DFT results

compound, system, method, total nickel spin population [electrons], total oxygen spin population [electrons], total zinc spin population [electrons]
ZnO (zinc oxide), "Ni at the Zn position (Ni_Zn), q = 0, S = 1, approx. Cs point group", r2SCAN on HSE06 geometries, 1.72, 0.26, 0.02